## monoclinic gallia, Ca–N defect pair (Ca(Ga)–N(O)), charge +3, spin 1/2, on the O site with 3 Ga at a mean 1.91 Å and the Ga site with 6 O at a mean 2.00 Å, about C1 symmetry, nucleus: O with 1 N at 1.33 Å and 1 Ga at 2.02 Å, 1.33 Å from the atom with the most spin
HSE06 hybrid DFT results
p-orbital spin population in the atom's PAW sphere: 0.120 electrons

## Ge(111):H, reaction GeH3SiH3(g) + H* → GeH3* + SiH4(g) (exchange with a surface group; the molecule's Ge atom gives one of its own H atoms to the leaving group, and takes the surface's) at a surface Ge atom, 1.25 nm² supercell
HSE06-D3(BJ)//r2SCAN+rVV10 results
remark: not checked against measurements
ΔE‡ (from the adsorbed state): 1.53 eV
saddle-point energy relative to the separated reactants: 1.17 eV
activation energy of the reverse reaction starting from the adsorbed products: 1.91 eV
overall energy barrier including desorption (largest rise from any state to a later one): 1.53 eV